Calculated properties

When Na in an interstitial position neighboring a substitutional Au atom in silicon (charge -1, spin 1/2, about C1 symmetry, nucleus: Au with 4 Si at 2.33 to 2.50 Å and 1 Na at 2.57 Å, part of the defect, 2.5 Å from the atom with the most spin) is calculated with HSE06 (remark: transition-metal guests' couplings missed their lab check; the orbital term is left out, and may be large), the isotropic ¹⁹⁷Au hyperfine coupling a is -20.0 MHz and the axial ¹⁹⁷Au hyperfine coupling b (A∥ = a + 2b) is 17.0 MHz.